Calculated properties

* C8H12N2O6 in P21/c: r²SCAN+rVV10 hole mass (at 2° from [101]) 3.2 m_e, hole mass (along b) 22 m_e
* Tl3(B12H12)Cl in R-3m: r2SCAN hole mass (in the ab plane) 2.1 m_e, hole mass (along c) 1.8 m_e
* BaTe3 in P-421m: r²SCAN+rVV10 hole mass (in the ab plane) 1.2 m_e, hole mass (along c) 1.6 m_e
* Mg3PN in Pnma: r2SCAN hole mass (along a) 0.38 m_e, hole mass (along c) 0.84 m_e, hole mass (along b) 0.95 m_e
* VS2 in Fmm2: r²SCAN+rVV10 hole mass (along b) 0.74 m_e, hole mass (along a) 1.4 m_e, hole mass (along c) 2.1 m_e
* Ag2HgGeTe2Se2 in C2: r²SCAN+rVV10 hole mass (at 21° from the normal to the ab plane) 0.33 m_e, hole mass (along b) 0.67 m_e, hole mass (at 21° from a) 1.6 m_e
* InBrF2 in C2/m: r²SCAN+rVV10 hole mass (at 3° from [10−1]) 1.2 m_e, hole mass (at 2° from [101]) 4.4 m_e
* RbFe2Se3 in Cmcm: r²SCAN+rVV10 hole mass (along c) 0.95 m_e, hole mass (along a) 1.7 m_e, hole mass (along b) 2.5 m_e
* C10H12MnN2O8S2 in P21/c: r²SCAN+rVV10 hole mass (at 3° from the normal to the bc plane) 14 m_e, hole mass (along b) 48 m_e
* Cs2CeGe3O9 in P63/m: r2SCAN hole mass (in the ab plane) 18 m_e, hole mass (along c) 2.4 m_e
* C7H8AgN5O3 in P-1: r²SCAN+rVV10 hole mass (along a) 3.0 m_e
* YScO2Se in P21/m: r2SCAN hole mass (along b) 0.31 m_e, hole mass (at 17° from the normal to the ab plane) 2.0 m_e, hole mass (at 17° from a) 11 m_e
* Li2YNpO6 in R-3: r2SCAN hole mass (in the ab plane) 3.6 m_e, hole mass (along c) 4.1 m_e
* PbFCl-type LaSeF: r2SCAN hole mass (in the ab plane) 0.63 m_e, hole mass (along c) 2.5 m_e
* Mo3Te2Se4 in P3m1: r²SCAN+rVV10 hole mass (in the ab plane) 0.78 m_e
* Co2F5 in Cc: r²SCAN+U hole mass (at 6° from c) 14 m_e, hole mass (along b) 19 m_e